Computed values

We ran PET-OMat-S (machine-learned potential) on Sc3PtZn2 [P-3m1] and found that its shear modulus (Hill average) is 39.19 GPa, its Young's modulus (Hill average) is 103.1 GPa, its elastic constant C11 is 159.8 GPa, its elastic constant C12 is 70.48 GPa, its elastic constant C13 is 50.39 GPa and its elastic constant C33 is 175.3 GPa. We ran PET-OMAD-S (machine-learned potential) on Al2Se2Te [Immm] and found that its shear modulus (Hill average) is 26.92 GPa, its Young's modulus (Hill average) is 67.88 GPa, its Poisson's ratio (Hill average) is 0.261, its longitudinal speed of sound in a polycrystal is 4.170 km/s, its transverse speed of sound in a polycrystal is 2.373 km/s and its elastic Debye temperature is 273.9 K. We ran r2SCAN on Fe2O5 [C2/m] (remark: not the ground state; doubtful) and found that its shear modulus (Hill average) is 71.41 GPa, its Young's modulus (Hill average) is 177.6 GPa, its Poisson's ratio (Hill average) is 0.243, its longitudinal speed of sound in a polycrystal is 6.890 km/s, its transverse speed of sound in a polycrystal is 4.013 km/s and its elastic Debye temperature is 610.1 K. We ran PET-OMAD-S (machine-learned potential) on BeCdGe2As4 [I-4] and found that its shear modulus (Hill average) is 33.87 GPa, its Young's modulus (Hill average) is 86.35 GPa, its elastic constant C11 is 94.76 GPa, its elastic constant C12 is 48.99 GPa, its elastic constant C13 is 48.24 GPa and its elastic constant C33 is 94.33 GPa. When GaAuO3 [Cmmm] is calculated with MACE-MPA-0 (machine-learned potential), the shear modulus (Hill average) is 53.81 GPa, the Young's modulus (Hill average) is 140.3 GPa, the highest zone-centre vibration of the computed cell is 647.3 cm⁻¹, the Poisson's ratio (Hill average) is 0.304, the longitudinal speed of sound in a polycrystal is 4.718 km/s and the transverse speed of sound in a polycrystal is 2.503 km/s. When Tl2O6BrCl [R3m] is calculated with MACE-MPA-0 (machine-learned potential) (remark: doubtful: it relaxed to a cell whose proportions differ from the given one's by over 8%), the shear modulus (Hill average) is 7.17 GPa, the Young's modulus (Hill average) is 18.94 GPa, the elastic constant C11 is 41.31 GPa, the elastic constant C12 is 21.06 GPa, the elastic constant C13 is 13.37 GPa and the elastic constant C33 is 14.09 GPa. When K2CaMgAs2 [P-4m2] is calculated with PBEsol, the shear modulus (Hill average) is 15.39 GPa, the Young's modulus (Hill average) is 38.71 GPa, the elastic constant C11 is 55.44 GPa, the elastic constant C12 is 10.24 GPa and the elastic constant C13 is 16.41 GPa. We ran MACE-MPA-0 (machine-learned potential) on Zr2Ti2PbSn [I4mm] and found that its shear modulus (Hill average) is 48.66 GPa, its Young's modulus (Hill average) is 126.6 GPa, its elastic constant C11 is 128.8 GPa, its elastic constant C12 is 82.02 GPa, its elastic constant C13 is 91.32 GPa and its elastic constant C33 is 185.2 GPa. We ran SevenNet-0 (machine-learned potential) on SrCdO2 [Pnma] and found that its shear modulus (Hill average) is 39.31 GPa, its Young's modulus (Hill average) is 103.0 GPa, its Poisson's ratio (Hill average) is 0.310, its longitudinal speed of sound in a polycrystal is 4.831 km/s, its transverse speed of sound in a polycrystal is 2.536 km/s and its elastic Debye temperature is 336.8 K. We ran PBEsol on PtIr2Cu [P4/mmm] and found that its shear modulus (Hill average) is 120.9 GPa, its Young's modulus (Hill average) is 318.6 GPa, its elastic constant C11 is 479.1 GPa, its elastic constant C12 is 185.6 GPa, its elastic constant C13 is 245.5 GPa and its elastic constant C33 is 332.2 GPa. We ran MACE-MPA-0 (machine-learned potential) on V2ZrN [Cmmm] (remark: doubtful: the cell is unstable against strain in DFT) and found that its shear modulus (Hill average) is 44.31 GPa, its Young's modulus (Hill average) is 120.8 GPa, its Poisson's ratio (Hill average) is 0.363, its longitudinal speed of sound in a polycrystal is 5.751 km/s, its transverse speed of sound in a polycrystal is 2.666 km/s and its elastic Debye temperature is 372.8 K. When Sn3SbO4F3 [R3] is calculated with SevenNet-0 (machine-learned potential), the shear modulus (Hill average) is 7.69 GPa, the Young's modulus (Hill average) is 17.43 GPa, the elastic constant C11 is 10.59 GPa, the elastic constant C12 is 0.49 GPa, the elastic constant C13 is 1.99 GPa and the elastic constant C33 is 64.35 GPa.